Computed values

DFT-PBEsol predicts that SnGe4Se4Te in No. 160 ((0001) plane strained biaxially by +1.5%, remaining dimensions unchanged) (remark: without LO-TO splitting) has an ω_max(Γ) of 181 1/cm.
MACE-MPA-0 (machine-learned potential) gives barium aluminum niobate in No. 225 (uniaxially strained by +2% along [111]) a volume of 13.2 Å³ per atom.